compound & system & method & remark & harmonic ΔG_ads at 200 °C, 10 Pa [eV] & harmonic ΔG_ads at 300 °C, 10 Pa [eV] & harmonic ΔG_ads at 400 °C, 10 Pa [eV] \\
\hline
HI_ads on ruthenium (0001) & - & optB88-vdW//rev-vdW-DF2 & the same calculation in rev-vdW-DF2 missed its lab check on binding energies; some starts fell apart, so it may be short-lived & 0.28 & 0.49 & 0.70 \\
CH3 adsorbed on Al-terminated RuAl(100) & - & r2SCAN+rVV10//rev-vdW-DF2 & the same calculation in rev-vdW-DF2 missed its lab check on binding energies & -0.96 & -0.74 & -0.52 \\
atomic I adsorbed on Ni/Si-terminated NiSi(010) (axes b < a < c) & - & optB88-vdW//rev-vdW-DF2 & the same calculation in rev-vdW-DF2 missed its lab check on binding energies & -1.68 & -1.48 & -1.28 \\
Hdmap adsorbed on Al-terminated θ-CuAl2(001) & Hdmap: 1-dimethylamino-2-propanol & optB88-vdW//rev-vdW-DF2 & the same calculation in rev-vdW-DF2 missed its lab check on binding energies & 0.11 & 0.41 & 0.70 \\
cyclo[CH2CH2CH2CHCH] adsorbed on Ir(211) & - & RPBE//rev-vdW-DF2 & the same calculation in rev-vdW-DF2 missed its lab check on binding energies & 0.28 & 0.56 & 0.83 \\
ZnF2_ads on tungsten (110) & - & rev-vdW-DF2 & this method missed its lab check on binding energies; an adsorbate has partly split; some starts fell apart, so it may be short-lived & -1.58 & -1.36 & -1.15 \\
CH3F adsorbed on Al-terminated γ-TiAl(110) & - & rev-vdW-DF2 & this method missed its lab check on binding energies & 0.76 & 0.96 & 1.15 \\
Si2Cl6 adsorbed on Si-terminated C54-TiSi2(111) & - & rev-vdW-DF2 & this method missed its lab check on binding energies & 0.82 & 1.08 & 1.34 \\